First-principles data

β-Si3N4, Sb(Si), charge 0, spin 1/2, about Cs symmetry, nucleus: N with 2 Si at 1.70 to 1.71 Å and 1 Sb at 1.99 Å, 1.99 Å from the atom with the most spin by r2SCAN on HSE06 geometries (remark: this charge is never the stable one) -> ¹⁴N quadrupole coupling constant e²qQ/h -2.61 MHz, Voronoi spin population of the atom 0.071 electrons
GaN, H(i), charge 0, spin 1/2, about C3v symmetry, nucleus: N with 4 Ga at 1.94 to 1.98 Å and 1 H at 2.14 Å, 2.14 Å from the atom with the most spin, mean of 3 alike by r2SCAN on HSE06 geometries (remark: this charge is never the stable one) -> ¹⁴N quadrupole coupling constant e²qQ/h 0.17 MHz, Voronoi spin population of the atom 0.063 electrons